Calculated properties

r2SCAN+rVV10 gives the band of the symmetric C-H stretch of CH3 bonded to In (2 modes per cell) at the reacting site after the step O-H* + InMe3 → O-InMe2* + CH4 on α-cristobalite SiO$_{2}$(101) surface with 4.9 single silanol groups per nm² (cell covering 1.6 square nanometres) (remark: not checked against measurements; the product may have lower forms) an infrared band strength per cell for out-of-plane polarisation of 3.0 km/mol. rev-vdW-DF2 gives the band of the antisymmetric N-H stretch of hydrogen-bonded NH2 bonded to Si (6 modes per cell) on β-Si$_{3}$N$_{4}$(10$\bar{1}$0) (NH$_{2}$: 4.5 nm⁻², NH: 4.5 nm⁻²) (cell covering 1.3 square nanometres) (remark: not checked against measurements) an infrared band strength per cell for out-of-plane polarisation of 0.4 km/mol. r2SCAN+rVV10 predicts that the band of the bend of H bonded to two Si (one mode per cell) at the reacting site after the step SiH3* → SiH* + H2(g) (at two bonded surface atoms (Ge-SiH3 and Ge-H)) on otherwise H-covered Si(110) (1.3 nm² cell) (remark: not checked against measurements; this method's intensities are noisy on Si and Ge, and weak ones by twofold or more; the product may have lower forms) has an infrared band strength per cell for out-of-plane polarisation of 1.8 km/mol. DFT-PBEsol predicts that the band of the rock of AsH2 bonded to Ge (one mode per cell) at the reacting site after the step AsH3(g) + H* → AsH2* + H2(g) (at a surface Ge atom) on Ge(111)–H surface (cell covering 1.2 square nanometres) (remark: not checked against measurements; the product may have lower forms) has an infrared band strength per cell for out-of-plane polarisation of 0.0 km/mol. DFT-PBEsol gives the band of the bend of CH bonded to three C (mixed with the umbrella of CH3 bonded to Si; 7 modes per cell) at the reacting site after the step C-H* + SiMe3(NMe2) → C-SiMe3* + HNMe2 on diamond(111), with one H on each top C atom (0.9 nm² cell) (remark: not checked against measurements; the product may have lower forms; rough, from few k-points) an infrared intensity per cell, sum of the two in-plane polarizations of 26 km/mol. r2SCAN+rVV10 gives the band of the bend of OH bonded to two Hf (the highest in wavenumber of 3 such; 3 modes per cell) at the reacting site before the step O-H* + HfCl4 → O-HfCl3* + HCl on hydroxylated (001)-oriented monoclinic HfO$_{2}$ surface with 7.6 × 10¹⁴ bridging OH/cm² (cell covering 1.1 square nanometres) (remark: not checked against measurements) an infrared band strength per cell for out-of-plane polarisation of 3.0 km/mol. DFT-PBEsol gives the band of the bend of OH bonded to two Al (the highest in wavenumber of 3 such; one mode per cell) at the reacting site after the step O-H* + SiMe3Cl → O-SiMe3* + HCl on hydroxylated α-Al$_{2}$O$_{3}$(0001) slab bearing 15.3 bridging OH per square nanometer of surface (cell covering 1.4 square nanometres) (remark: not checked against measurements; the product may have lower forms) an infrared band strength per cell for out-of-plane polarisation of 7.8 km/mol. DFT-PBEsol gives the band of the bend of GeH bonded to two Ge and Si (2 modes per cell) at the reacting site before the step Si-H* + Hf(NMe2)4 → Si-Hf(NMe2)3* + HNMe2 on Si0.5Ge0.5(100)-(2×1), with one H on each dimer atom (1.2 nm² cell) (remark: not checked against measurements; one random arrangement of the alloy) an infrared band strength per cell for out-of-plane polarisation of 0.2 km/mol.